DFT results

DFT (PBE) gives TiV₄Si₃(101) surface (I4/mcm) (film 10.6 angstroms in thickness) a work function of 4.2 eV. PBE+rVV10L gives a (001) film of Mg2ZnO3 (about 9 Å thick ({110} on the underlying cubic axes), with Cd for the outermost Mg) an electron affinity of 4.4 eV. DFT-LDA predicts that PbGeSSe(110) surface (Pmn2₁) (film 7.6 angstroms in thickness) has an electron affinity of 3.9 eV. DFT-LDA gives a 2D form of Ti₂CO₂ (I4̄m2) (1L) an ionization energy of 7.1 eV.